First-principles data

crystal & case & functional & remark & transition-state energy (relative to the separated reactants) [eV] & activation barrier (from the adsorbed state) [eV] & shift of the transition-state energy by the inhibitor (inhibited less uninhibited surface, each at its best site) [eV] & reaction energy (from the separated reactants to the adsorbed products) [eV] & reaction energy (from the separated reactants to the separated products) [eV] \\
\hline
amorphous HfO$_2$ with 6.7×10¹⁴ OH/cm² & reaction O-H* + HfCp(OMe)3 → O-Hf(C5H5)(OMe)2* + MeOH (HfCp(OMe)3 = (cyclopentadienyl)trimethoxohafnium) at a full inhibitor layer of butanethiol (bound by BuSH + OH* → C4H9S* + H2O; 3.3 per nm²), less one molecule per cell,, 1.19 nm² surface unit cell & ωB97M-V//r²SCAN+rVV10 & not checked against measurements; one patch of a glass that a learned potential made & -0.99 & 0.74 & 1.06 & -1.38 & -0.80 \\